Ga4In2P5As (space group Pm, #6) by PET-OMAD-S (machine-learned potential) → arithmetic mean of the Voigt and Reuss shear moduli 36.21 GPa, Hill Young's modulus EH 92.76 GPa